DFT results

| Crystal | Symmetry | Theory | Result |
|---|---|---|---|
| ScPb2NaCl8 | P2/m | r²SCAN shifted to the HSE06 gap + SOC | refractive index at long wavelengths 1.92; electronic permittivity 3.69; refractive index at 589 nm 1.98; birefringence at long wavelengths 0.014; birefringence at 589 nm 0.012; Abbe number 20 |
| FeAs4 | C222_1 | r²SCAN shifted to the HSE06 gap | refractive index at long wavelengths 4.24; electronic permittivity 18.0; refractive index at 589 nm 5.47; birefringence at long wavelengths 0.053; birefringence at 589 nm 0.496; onset of direct absorption at 1 per μm 1.65 eV |